PBE predicts that MgCdTe2 (I-42d) (remark: without LO-TO splitting) has a highest zone-center phonon frequency of 247 cm-1.